{"compound": "BiSb3Se2Te4", "space_group": "Cm", "system": "neutral Sb vacancy (site 1 of 3), 30-atom cell", "method": "r2SCANh", "net spin moment of the cell [μB]": 1, "largest spin moment on one atom [μB]": 0.131}
{"compound": "orthorhombic AuCuSn8", "space_group": "C222", "system": "(100) face, 10.0 Å slab", "method": "revPBE", "remark": "doubtful: it includes the strain energy of another functional's geometry", "surface energy [J/m2]": 0.51}
{"compound": "cubic Cs2RbAgF6", "space_group": "Fm-3m", "system": "neutral Ag monovacancy (V(Ag)), relative to the pure elements, supercell of 40 atoms", "method": "MACE-MPA-0 (machine-learned potential)", "formation energy [eV]": 5.88}
{"compound": "orthorhombic NiCuAl", "space_group": "Imm2", "method": "DFT (PBE)", "density of states within about 0.2 eV of the Fermi level [states/eV per atom]": 0.474, "mean Fermi velocity [10⁵ m/s]": 6.218, "shear modulus (Hill average) [GPa]": 45.86, "Young's modulus (Hill average) [GPa]": 124.6, "Poisson's ratio (Hill average)": 0.359, "longitudinal speed of sound in a polycrystal [km/s]": 5.547}